Within DFT-PBEsol, a neutral strontium vacancy defect (VSr) in AuSrF4 (I4/mcm) (24-atom supercell) is found to have a density of states within about 0.4 eV of the Fermi energy of 0.449 states/eV per atom.
Au2RhSc3 (P4/mmm) was studied in WC, where its density of states within about 0.4 eV of the Fermi energy equals 0.733 states/eV per atom.
Within DFT-PBEsol, Sn3Zr5Si (P63/mcm) is found to have a density of states within about 0.4 eV of the Fermi energy of 0.588 states/eV per atom.
A tin-on-magnesium substitution (SnMg) (13-fold site) in InCuMg4 (C2/c) (1 of 16 replaced) was studied in hybrid DFT (HSE06), where its density of states within about 0.4 eV of the Fermi energy equals 0.331 states/eV per atom.
Zn2PtBa2 (C2/m) was studied in DFT-PBEsol, where its density of states within about 0.4 eV of the Fermi energy equals 0.623 states/eV per atom.
Cd substituting for Sb in Au5AgSb (P4/mmm) (1 in 4) was studied in MS-B86bl, where its density of states within about 0.4 eV of the Fermi energy equals 0.349 states/eV per atom.
A neutral Ag-on-In antisite (site 1 of 2) in Ag12In3Sn (Fmmm) (32-atom cell) was studied in BEEF-vdW, where its density of states within about 0.4 eV of the Fermi energy equals 0.316 states/eV per atom.
GaIr6Fe5 (C2/m) was studied in DFT-PBEsol (remark: not the ground state), where its density of states within about 0.4 eV of the Fermi energy equals 1.188 states/eV per atom, its spin polarisation in the vicinity of the Fermi level equals 1.05 % and its largest atomic spin magnetic moment equals 2.406 μB.
Zr4CN2O (Cmmm) was studied in DFT-PBEsol, where its density of states within about 0.4 eV of the Fermi energy equals 0.288 states/eV per atom, its G_VRH equals 139.9 GPa, its isotropic Young's modulus in the Voigt–Reuss–Hill (VRH) scheme equals 351.4 GPa, its highest Γ-point phonon frequency of the simulation cell equals 670.1 1/cm, its energy of mixing ΔE_mix (reference states: Zr4C3O and Zr4N3O, both in space group Cmmm) equals -29.94 meV per atom and its polycrystalline Poisson's ratio ν (Hill average) equals 0.256.
An aluminum-on-zinc substitution (AlZn) (14-fold site) in SnZn8Cu4 (C2/m) (1 of 16 replaced) was studied in r2SCAN+SOC, where its density of states within about 0.4 eV of the Fermi energy equals 0.290 states/eV per atom.
Within DFT-PBEsol, a neutral W-on-Ta antisite (site 2 of 3) in Ta3W2Mo3P8 (Pm) (32-atom cell) is found to have a density of states within about 0.4 eV of the Fermi energy of 0.403 states/eV per atom.
Within DFT (r2SCAN), neutral antisite palladium on the platinum sublattice (PdPt) (4-fold site) in PdPt3Ca2Ge4 (P-4m2) (30-atom supercell) is found to have a density of states within about 0.4 eV of the Fermi energy of 0.427 states/eV per atom.